- rutile NbO2: SevenNet-0 (machine-learned potential) E_form -2.45 eV per atom [experiment: formation enthalpy = -190.9 kcal/mol (tetragonal, TiO2 type, 298 K)]
- MnZnB (space group Cmmm, orthorhombic): GGA-PBEsol E_form -0.22 eV per atom
- C24H15F6O8PSe8 (space group P-1, triclinic): SevenNet-l3i5+D3(BJ) (machine-learned potential) E_form -0.42 eV per atom
- Lu5Se4O (space group I4/mmm): r²SCAN+D3(BJ) E_form -1.95 eV per atom
- Hf2VSi2Ge (space group Cmmm): PET-MAD-S 1.6 (machine-learned potential) E_form -0.31 eV per atom
- LuTaO4 (space group Cmc2_1, orthorhombic): GGA-PBEsol E_form -3.22 eV per atom
- Ca3Lu3As2PS3 (space group Cm, monoclinic): GGA-PBEsol E_form -1.77 eV per atom
- Na2LiCu3Ge6 (space group R32, rhombohedral): PET-OMat-S (machine-learned potential) E_form 0.11 eV per atom
- P2S2Se (space group Immm, orthorhombic): MS-B86bl E_form 0.32 eV per atom
- ZnSnO2 (space group Imma): r²SCAN+D3(BJ) E_form -1.28 eV per atom
- Ba2GaVO6 (space group Fm-3m, cubic): vdW-DF-C09 E_form -2.96 eV per atom
- Ag7Al (space group Fmmm): optB88-vdW (remark: doubtful: it includes the strain energy of another functional's geometry) E_form -0.03 eV per atom
- AlTaNi2 (space group P4/mmm, tetragonal): mBEEF E_form -0.50 eV per atom
- In4GaAs5 (space group I-4): GGA-PBEsol E_form -0.22 eV per atom
- TiPtSe4 (space group P-3m1, trigonal): BEEF-vdW (remark: doubtful: it includes the strain energy of another functional's geometry) E_form -0.69 eV per atom
- Ta3Pd (space group Cmmm, orthorhombic): GGA-PBEsol E_form -0.17 eV per atom
- W2Ru7Pt (space group P3m1): r²SCAN E_form 0.04 eV per atom
- PdCuGa2 (space group P4/mmm, tetragonal): SevenNet-l3i5 (machine-learned potential) E_form -0.32 eV per atom
- MgZrTe2 (space group P6_3/mmc, hexagonal): HSE (remark: doubtful: it includes the strain energy of another functional's geometry) E_form -0.95 eV per atom
- CsMnNiCl6 (space group P312, trigonal): LDA (remark: doubtful: it includes the strain energy of another functional's geometry) E_form -1.17 eV per atom
- Nb2V3N5 (space group P-6m2, hexagonal): RPA@r²SCAN (remark: doubtful: it includes the strain energy of another functional's geometry) E_form -1.13 eV per atom
- Hf2Rh2GaAl (space group P-6m2, hexagonal): LAK (remark: doubtful: it includes the strain energy of another functional's geometry) E_form -0.77 eV per atom
- Ti4Ru2NiAl9 (space group P4mm, tetragonal): PET-OMat-S (machine-learned potential) E_form -0.43 eV per atom
- Eu2YAl6Ge6 (space group P-31m, trigonal): GGA-PBEsol E_form -0.47 eV per atom